Computed values

| Formula | Case | Theory | Remark | Charge-state transition level (+/-) under the CBM [eV] |
|---|---|---|---|---|
| nitrogen substituting for oxygen in amorphous InGaZnO4 generated with a cooling rate of 3 K/ps | original O-site coordination: 1 Ga + 2 In at 1.84, 2.06 and 2.12 Å, respectively | HSE06 (relaxed in HSE06) | a learned potential made the glass; not checked against measurements, and a related check on crystals missed; the RPA puts such levels lower in energy; one site in one model | 1.03 |